## SbAsSe3 (space group Pnma, orthorhombic)
r²SCAN+rVV10 results
bulk modulus B: 32 GPa

## In2TiO5 (space group Pnma)
DFT-r2SCAN results
D_calc: 6.23 g/cm³
formation energy with respect to competing phases: 0 meV atom⁻¹
E_coh per atom: 5.36 eV/atom
measured: density = 6.25 g/cm³ (measured density)

## Mn3Co4Ge(001) surface (space group I4/mmm, tetragonal)
DFT-r2SCAN results
surface energy σ: 2.00 J m⁻²

## LaCuS2(001) surface (space group P21/c, monoclinic)
DFT-r2SCAN results
surface energy σ: 0.61 J m⁻²

## MgCdSe2 (space group P-4m2, tetragonal)
r²SCAN+rVV10 results
remark: without LO-TO splitting
maximum zone-center phonon frequency (no LO-TO splitting): 287 1/cm

## baddeleyite-type tantalum oxynitride
an independent-particle absorption spectrum (r²SCAN+rVV10, shifted to HSE06's gap) results
calculated absorption onset relative to the band gap: 0.32 eV
birefringence Δn at 589 nm: 0.247
n(589 nm): 2.81

## Y2CTe (space group P63/mmc, hexagonal)
r²SCAN+rVV10 results
net magnetization: 0.00 Bohr magnetons per atom

## mullite-type Bi2Al4O9, temperature: 300, mass of: Bi, mass: 27.0
Boltzmann equation in r²SCAN, with Bi's mass set to 27 results
orientation-averaged phonon thermal conductivity at 300 K from the Boltzmann transport equation using r²SCAN and a modified mass for one element: 11.39 W/(m K)
maximum directional κ_L at 300 K from the r2SCAN phonon Boltzmann transport equation with one element's mass modified: 13.19 W/(m K)
minimum over directions of the lattice thermal conductivity κ_l at 300 K from r2SCAN Boltzmann transport with mass substitution on one element: 9.34 W/(m K)
κ_lat anisotropy ratio (max/min) at 300 K from the r2SCAN phonon BTE with mass substitution on a single element: 1.41
orientationally averaged lattice thermal conductivity κ_l at 300 K with monoisotopic elements and mass substitution on one species (Peierls–Boltzmann equation, r2SCAN): 11.49 W/(m K)
r²SCAN BTE mode-averaged phonon linewidth normalized by frequency at 300 K with mass substitution on one element: 1.06 %

## Ni8Ru (space group I4/mmm, tetragonal)
DFT (LDA) results
maximum atomic magnetic moment μ_max: 0.72 μ_B
μ_0M: 0.57 T
unsigned degree of spin polarisation at E_F: 28 %
energy by which FM order is favored over the best competing order: 11 meV per magnetic atom

## Sc4AsTe3 (space group Cmmm, orthorhombic)
r²SCAN+rVV10 results
average volume per atom: 24.0 Å³/atom

## CsGdS4 (space group P4/nbm, tetragonal)
DFT-r2SCAN results
E_form: -1.42 eV/atom

## CdSn2As2 (space group R-3m, rhombohedral)
r²SCAN+rVV10 results
intermediate-to-maximum principal plasma frequency ratio: 1
solar absorptivity of a planar surface: 38 %
T_vis (daylight, 10 nm thick film): 10 %
LSPR quality factor −ε′/ε″ (λ = 633 nm): 0.00
spectral reflectance at 633 nm: 62 %
reflectance difference between polarizations at 633 nm: 3 points

## Er2Mn2Si2C (space group C2/m, monoclinic)
DFT-r2SCAN results
D_calc: 7.62 g/cm³
formation energy with respect to competing phases: -38 meV atom⁻¹
density of states at the Fermi level: 0.46 per eV per atom

## UZrIr6 (space group P4/mmm, tetragonal)
DFT-r2SCAN results
net magnetization: 0.00 Bohr magnetons per atom

## manganese(IV) selenite (space group P21/c, monoclinic)
Boltzmann equation in the hybrid HSE06 results
remark: without scattering by spins
highest-to-lowest directional ratio of lattice thermal conductivity κ_l at 300 K obtained by solving the BTE with HSE06: 2.43
phonon thermal conductivity κ_ph in the direction where it is lowest, from the Boltzmann equation with HSE06 at 300 K: 6.55 W/(m K)
average κ_L at 300 K (HSE06, BTE): 10.96 W/(m K)
directionally averaged HSE06 κ_L at 300 K with 50 nm grains: 5.1 W/(m K)

## Zr2Se3S (space group Pm, monoclinic)
DFT-HSE06 results
calculated minimum direct energy gap: 1.32 eV